## AlCl3/RuAl(100) (Al-terminated)
detailed balance with unit sticking on r²SCAN+rVV10//rev-vdW-DF2 results
remark: the same calculation in rev-vdW-DF2 missed its lab check on binding energies
log10(k$_{des}$/s⁻¹) at 200 °C: -10.5
log10(k$_{des}$/s⁻¹) at 300 °C: -5.8
log10(k$_{des}$/s⁻¹) at 400 °C: -2.5

## Mo at the Σ7 (0001) twist grain boundary in hcp Ru, Γ = 1/1.33 atoms/nm²
DFT-r2SCAN results
remark: only its sign was checked against measurements
Δ(2γ_int) per solute atom in the Rice-Wang model, solute at its most stable site on either fracture surface (negative = embrittling): -0.25 eV
ΔW$_{sep}$ (solute at its lowest-energy fracture-surface site): -0.03 J/m^2

## bare Rh(111), C atom (in CH3Zn; bonded to 3 H and Zn) of reacted ZnMe2 (split into CH3Zn (on Rh) and CH3 (on Rh)), coverage 1.01 per nm²
r²SCAN+rVV10 results
remark: other products may be lower
C-H bond distance: 1.09 Å
C-Zn bond distance: 1.94 Å
vertical offset Δz from the highest non-H atom of the pre-adsorption surface: 4.0 Å

## thermal ALD, film: TiN, starting surface: TiN(100), mixed N/Ti termination, pulse sequence: TiBr$_{4}$, H$_{2}$, NH$_{3}$, doses: 10 Pa for 2 s then 100 Pa for 10 s then 100 Pa for 10 s, with 5 s purges
a mean-field microkinetic model on RPBE//rev-vdW-DF2 (worse than guessing on published processes) results
remark: this model missed its lab check; the model lacks some of a nitride's states, so a lack of growth may be false; no growth of TiN; that may be false, as this functional puts deposition too far uphill
net number of N atoms deposited per unit area per cycle at 100 °C: 0.00 atoms/nm²
net number of Ti atoms deposited per unit area per cycle at 100 °C: 0.00 atoms/nm²
net number of N atoms deposited per unit area per cycle at 200 °C: 0.00 atoms/nm²
net number of Ti atoms deposited per unit area per cycle at 200 °C: 0.00 atoms/nm²
net number of N atoms deposited per unit area per cycle at 300 °C: 0.00 atoms/nm²
net number of Ti atoms deposited per unit area per cycle at 300 °C: 0.00 atoms/nm²